First-principles data

Calculations on rhombohedral ordered PbTe0.5S0.5(11-20) surface in R-3m, rhombohedral (8.9 Å thin film) with HSE06@PBE yield a VBM depth below vacuum of 5.14 eV.
Calculations on rhombohedral B2NP(11-20) surface in R3m, rhombohedral (8.7 Å thin film) with r2SCAN yield a VBM depth below vacuum of 4.95 eV.
With LDA, we obtain for a (11-20) slab of AlGaInAs3 (film thickness ~8 Å, plane indexed on the ordered lattice, N replacing the outermost As atoms) a VBM depth below vacuum of 5.27 eV.
With PBE+D3(BJ), we obtain for a sheet of Ga2SeS in P-3m1 (4 layers) a VBM depth below vacuum of 5.34 eV.
With PBE+D3, we obtain for an isolated sheet of rhombohedral Bi2Te2Se in R-3m, rhombohedral (3-layer-thick film) a VBM depth below vacuum of 5.01 eV.
With PBEsol, we obtain for trigonal ordered Ge0.75Si0.25(11-20) surface in P3m1, trigonal (H-capped slab of thickness 7.9 Å) a VBM depth below vacuum of 4.69 eV.
Calculations on an isolated sheet of tetragonal CuLiBr2 in P-4m2, tetragonal (4-layer-thick film) with HSE06 yield a VBM depth below vacuum of 6.68 eV.
Calculations on trigonal ordered GaP0.5Sb0.5(11-20) surface in P3m1, trigonal (4.1 Å thin film) with PBEsol yield a VBM depth below vacuum of 5.37 eV.
With LDA, we obtain for an isolated sheet of rhombohedral BiSbSe2Te in R3m, rhombohedral (1L) (remark: doubtful) a VBM depth below vacuum of 5.89 eV.
Calculations on the (110) surface of chalcopyrite BeSiAs2 in I-42d (3.8 Å film) with PBEsol yield a VBM depth below vacuum of 5.58 eV.
With HSE06@PBE, we obtain for theta-alumina(001) surface (5.5 Å thin film) a VBM depth below vacuum of 7.90 eV.
Calculations on an isolated sheet of monoclinic ordered W0.5Mo0.5O3 in Pm, monoclinic (2-layer-thick film) with rev-vdW-DF2 (remark: doubtful) yield a VBM depth below vacuum of 7.87 eV.